DFT results

Within DFT (PBEsol), the band of the O-H stretch of OH bonded to Y (one mode per cell) at the reacting site before the step Y-O-H* + HfCl4 → Y-O-HfCl3* + HCl (earlier: YCp3 binds at O-H and loses Cp as CpH, then H2O replaces the grafted group's Cp with OH, releasing CpH (twice)) on α-cristobalite SiO2(101) with 4.9 single silanols per nm² (1.6 nm² cell) (remark: one OH had gained or lost an atom beforehand, which the equation doesn't show) is found to have a mean length of the stretching bonds of 0.964 Å.